With MACE-MPA-0+D3(BJ) (machine-learned potential), we obtain for Sc3CuSiS7 [#173] (+3.38% shear deformation between [1-100] and [11-20]) a ΔE vs. the undeformed cell of 2.454 meV atom⁻¹ and a τ of 1.295 GPa.